DFT results

| compound | symmetry | method | result |
|---|---|---|---|
| MgHfCo$_{2}$ | P4/mmm | r2SCAN | states at the Fermi level per eV per atom of its element (Hf 5d) 0.29; states at the Fermi level per eV per atom of its element (Co 3d) 0.18 |
| La$_{5}$CoAu$_{2}$N | Cmc2$_{1}$ | r2SCAN | states at the Fermi level per eV per atom of its element (La 5d) 0.78; states at the Fermi level per eV per atom of its element (La 4f) 0.077; states at the Fermi level per eV per atom of its element (Co 3d) 0.30; states at the Fermi level per eV per atom of its element (Au 5d) 0.044; states at the Fermi level per eV per atom of its element (N 2p) 0.068 |
| LaAgAuSn | F-43m | r2SCAN | states at the Fermi level per eV per atom of its element (La 5d) 0.49; states at the Fermi level per eV per atom of its element (La 4f) 0.16; states at the Fermi level per eV per atom of its element (Ag 4d) 0.029; states at the Fermi level per eV per atom of its element (Au 5d) 0.080; states at the Fermi level per eV per atom of its element (Sn 5s) 0.077; states at the Fermi level per eV per atom of its element (Sn 5p) 0.44 |
| YIr6Ge4 | P-6m2 | r2SCAN | states at the Fermi level per eV per atom of its element (Y 4d) 0.19; states at the Fermi level per eV per atom of its element (Ir 5d) 0.44; states at the Fermi level per eV per atom of its element (Ge 4s) 0.028; states at the Fermi level per eV per atom of its element (Ge 4p) 0.095 |
| Ta$_{3}$GaN | Cmcm | r2SCAN | states at the Fermi level per eV per atom of its element (Ta 5d) 0.54; states at the Fermi level per eV per atom of its element (Ga 4s) 0.010; states at the Fermi level per eV per atom of its element (Ga 4p) 0.10; states at the Fermi level per eV per atom of its element (N 2p) 0.093 |
| CaZrIr$_{2}$Al | I-4m2 | r2SCAN | states at the Fermi level per eV per atom of its element (Ca 3d) 0.23; states at the Fermi level per eV per atom of its element (Zr 4d) 0.64; states at the Fermi level per eV per atom of its element (Ir 5d) 0.31; states at the Fermi level per eV per atom of its element (Al 3p) 0.27 |
| BaSrTi$_{2}$OSe$_{2}$F$_{2}$ | I4mm | r2SCAN | states at the Fermi level per eV per atom of its element (Ba 5d) 0.046; states at the Fermi level per eV per atom of its element (Sr 4d) 0.026; states at the Fermi level per eV per atom of its element (Ti 3d) 0.72; states at the Fermi level per eV per atom of its element (O 2p) 0.072; states at the Fermi level per eV per atom of its element (Se 4p) 0.014; states at the Fermi level per eV per atom of its element (F 2p) 0.002 |
| HfTiFe | Imma | r2SCAN | states at the Fermi level per eV per atom of its element (Hf 5d) 0.45; states at the Fermi level per eV per atom of its element (Ti 3d) 0.51; states at the Fermi level per eV per atom of its element (Fe 3d) 0.23 |
| Ba5YTe6 | C2/m | r2SCAN+rVV10 | states at the Fermi level per eV per atom of its element (Ba 5d) 0.41; states at the Fermi level per eV per atom of its element (Y 4d) 0.68; states at the Fermi level per eV per atom of its element (Te 5s) 0.001; states at the Fermi level per eV per atom of its element (Te 5p) 0.029 |
| MnSiB | P2$_{1}$/m | r2SCAN | states at the Fermi level per eV per atom of its element (Mn 3d) 0.25; states at the Fermi level per eV per atom of its element (Si 3p) 0.028; states at the Fermi level per eV per atom of its element (B 2p) 0.017 |
| Ti6PdGaN2 | Fm-3m | r2SCAN | states at the Fermi level per eV per atom of its element (Ti 3d) 1.18; states at the Fermi level per eV per atom of its element (Pd 4d) 0.36; states at the Fermi level per eV per atom of its element (Ga 4s) 0.003; states at the Fermi level per eV per atom of its element (Ga 4p) 0.058; states at the Fermi level per eV per atom of its element (N 2p) 0.030 |
| YMoRu | Imma | r2SCAN | states at the Fermi level per eV per atom of its element (Y 4d) 0.52; states at the Fermi level per eV per atom of its element (Mo 4d) 0.94; states at the Fermi level per eV per atom of its element (Ru 4d) 0.87 |
| Pd$_{8}$AgGe$_{2}$ | Immm | r2SCAN | states at the Fermi level per eV per atom of its element (Pd 4d) 0.30; states at the Fermi level per eV per atom of its element (Ag 4d) 0.13; states at the Fermi level per eV per atom of its element (Ge 4s) 0.095; states at the Fermi level per eV per atom of its element (Ge 4p) 0.39 |
| Hf$_{3}$Ni$_{2}$Au$_{3}$ | P-62m | r2SCAN | states at the Fermi level per eV per atom of its element (Hf 5d) 0.93; states at the Fermi level per eV per atom of its element (Ni 3d) 0.26; states at the Fermi level per eV per atom of its element (Au 5d) 0.14 |
| ordered Ba$_{0.75}$Ca$_{0.25}$B$_{6}$ | P4/mmm | r2SCAN | states at the Fermi level per eV per atom of its element (Ba 5d) 0.021; states at the Fermi level per eV per atom of its element (Ca 3d) 0.014; states at the Fermi level per eV per atom of its element (B 2p) 0.010 |
| YZrCu | Cmcm | r2SCAN | states at the Fermi level per eV per atom of its element (Y 4d) 0.80; states at the Fermi level per eV per atom of its element (Zr 4d) 0.79; states at the Fermi level per eV per atom of its element (Cu 3d) 0.11 |
| Ag4TeF10 | I4/m | r2SCAN | states at the Fermi level per eV per atom of its element (Ag 4d) 0.88; states at the Fermi level per eV per atom of its element (Te 5s) 0.016; states at the Fermi level per eV per atom of its element (Te 5p) 0.014; states at the Fermi level per eV per atom of its element (F 2p) 0.16 |
| ScZr5N6 | C2/m | r2SCAN | states at the Fermi level per eV per atom of its element (Sc 3d) 0.26; states at the Fermi level per eV per atom of its element (Zr 4d) 0.48; states at the Fermi level per eV per atom of its element (N 2p) 0.094 |
| ScPd$_{4}$Sn | C2/m | r2SCAN | states at the Fermi level per eV per atom of its element (Sc 3d) 0.42; states at the Fermi level per eV per atom of its element (Pd 4d) 0.24; states at the Fermi level per eV per atom of its element (Sn 5s) 0.095; states at the Fermi level per eV per atom of its element (Sn 5p) 0.54 |
| CeAl$_{2}$AmO$_{6}$ | Imm2 | r2SCAN+U | states at the Fermi level per eV per atom of its element (Ce 5d) 0.003; states at the Fermi level per eV per atom of its element (Ce 4f) 1.99; states at the Fermi level per eV per atom of its element (Al 3p) 0.001; states at the Fermi level per eV per atom of its element (Am 6d) 0.016; states at the Fermi level per eV per atom of its element (Am 5f) 0.63; states at the Fermi level per eV per atom of its element (O 2p) 0.015 |
| NbMnPd$_{6}$ | P4/mmm | r2SCAN | states at the Fermi level per eV per atom of its element (Nb 4d) 0.38; states at the Fermi level per eV per atom of its element (Mn 3d) 0.12; states at the Fermi level per eV per atom of its element (Pd 4d) 0.17 |
| ordered LaIn$_{0.5}$Al$_{1.5}$ | Fmmm | r2SCAN | states at the Fermi level per eV per atom of its element (La 5d) 0.91; states at the Fermi level per eV per atom of its element (La 4f) 0.055; states at the Fermi level per eV per atom of its element (In 5s) 0.012; states at the Fermi level per eV per atom of its element (In 5p) 0.21; states at the Fermi level per eV per atom of its element (Al 3p) 0.24 |
| Y2PtAu | Amm2 | r2SCAN | states at the Fermi level per eV per atom of its element (Y 4d) 0.74; states at the Fermi level per eV per atom of its element (Pt 5d) 0.093; states at the Fermi level per eV per atom of its element (Au 5d) 0.043 |
| Sr$_{2}$CoZnN | P4/mmm | r2SCAN | states at the Fermi level per eV per atom of its element (Sr 4d) 0.48; states at the Fermi level per eV per atom of its element (Co 3d) 0.38; states at the Fermi level per eV per atom of its element (Zn 3d) 0.004; states at the Fermi level per eV per atom of its element (N 2p) 0.068 |
| Pr$_{3}$MnBi$_{5}$ | P6$_{3}$/mcm | r2SCAN+rVV10 | states at the Fermi level per eV per atom of its element (Pr 5d) 0.32; states at the Fermi level per eV per atom of its element (Mn 3d) 0.19; states at the Fermi level per eV per atom of its element (Bi 6s) 0.014; states at the Fermi level per eV per atom of its element (Bi 6p) 0.40 |
| Tm5Tl3 | P63/mcm | r2SCAN | states at the Fermi level per eV per atom of its element (Tm 5d) 1.07; states at the Fermi level per eV per atom of its element (Tl 6s) 0.018; states at the Fermi level per eV per atom of its element (Tl 6p) 0.76 |
| Ca$_{6}$MgAg$_{5}$ | P2/m | r2SCAN | states at the Fermi level per eV per atom of its element (Ca 3d) 0.92; states at the Fermi level per eV per atom of its element (Ag 4d) 0.033 |
| La$_{4}$MgIr | F-43m | r2SCAN | states at the Fermi level per eV per atom of its element (La 5d) 0.90; states at the Fermi level per eV per atom of its element (La 4f) 0.076; states at the Fermi level per eV per atom of its element (Ir 5d) 0.21 |
| Tl2Sn3Te4 | C2/m | r2SCAN+rVV10 | states at the Fermi level per eV per atom of its element (Tl 6s) 0.003; states at the Fermi level per eV per atom of its element (Tl 6p) 0.016; states at the Fermi level per eV per atom of its element (Sn 5s) 0.005; states at the Fermi level per eV per atom of its element (Sn 5p) 0.019; states at the Fermi level per eV per atom of its element (Te 5s) 0.002; states at the Fermi level per eV per atom of its element (Te 5p) 0.011 |
| ScZrAsP | P4/mmm | r2SCAN | states at the Fermi level per eV per atom of its element (Sc 3d) 0.42; states at the Fermi level per eV per atom of its element (Zr 4d) 0.67; states at the Fermi level per eV per atom of its element (As 4s) 0.004; states at the Fermi level per eV per atom of its element (As 4p) 0.086; states at the Fermi level per eV per atom of its element (P 3p) 0.11 |
| NiCuBi | P4/nmm | r2SCAN | states at the Fermi level per eV per atom of its element (Ni 3d) 0.93; states at the Fermi level per eV per atom of its element (Cu 3d) 0.12; states at the Fermi level per eV per atom of its element (Bi 6s) 0.037; states at the Fermi level per eV per atom of its element (Bi 6p) 0.51 |
| TiV$_{4}$Al | Cmmm | r2SCAN | states at the Fermi level per eV per atom of its element (Ti 3d) 0.85; states at the Fermi level per eV per atom of its element (V 3d) 0.75; states at the Fermi level per eV per atom of its element (Al 3p) 0.21 |